Simulation summary

Task: estimate the r2SCAN result for hexagonal Rh6YGe3Si in P-6m2.
Answer: dNN(Rh–Si) 2.43 Å, dNN(Rh–Ge) 2.45 Å and dNN(Y–Ge) 3.08 Å